With PET-MAD-S 1.6 (machine-learned potential), we obtain for Be3Cd3S5Se [P3m1] (-1% uniaxial strain along [0001]) an energy relative to the unstrained cell of 0.876 meV/atom and a uniaxial stress, positive in tension of -1.373 GPa.
Calculations on CdZnSn2O6 (cadmium zinc tin oxide) [R3] (+1.5% uniaxial strain along [0001]) with MACE-MPA-0 (machine-learned potential) yield an energy relative to the unstrained cell of 1.144 meV/atom and a uniaxial stress, positive in tension of 1.918 GPa.
With PBEsol, we obtain for Cu2InAlO4 (copper indium aluminum oxide) [P-3m1] (+3% biaxial strain in the (10-10) plane, other dimensions held) (remark: doubtful) an energy relative to the unstrained cell of 24.60 meV/atom and a mean in-plane stress, positive in tension of 11.36 GPa.
Calculations on ScInN2 (scandium indium nitride) [R-3m] (-2% biaxial strain in the (0001) plane) with PBE yield an energy relative to the unstrained cell of 13.34 meV/atom and a mean in-plane stress, positive in tension of -8.957 GPa.
Calculations on cubic AlN [F-43m] (-2% biaxial strain in the (111) plane) with PBEsol yield an energy relative to the unstrained cell of 13.67 meV/atom and a mean in-plane stress, positive in tension of -10.64 GPa.
Calculations on a nanosheet of HfSe2 (hafnium selenide) (-0.8% biaxial strain in its plane) with LDA yield an energy relative to the unstrained cell of 1.589 meV/atom and a mean in-plane stress, positive in tension of -0.751 N/m.
With Stillinger-Weber (force field), we obtain for a nanosheet of WMo2S6 (tungsten molybdenum sulfide) (+0.8% biaxial strain in its plane) an energy relative to the unstrained cell of 1.553 meV/atom and a mean in-plane stress, positive in tension of 1.082 N/m.
With Stillinger-Weber (force field), we obtain for a nanosheet of WMoS4 (tungsten molybdenum sulfide) (+3% uniaxial strain in its plane, at right angles to a shortest lattice vector) an energy relative to the unstrained cell of 8.362 meV/atom and a uniaxial stress, positive in tension of 3.124 N/m.